intermetallic Fe<sub>2</sub>RhPt (space group Cmmm, #65) | DFT-r2SCAN | distance between the nearest iron and platinum atoms 2.63 Å | distance between the nearest iron and rhodium atoms 2.63 Å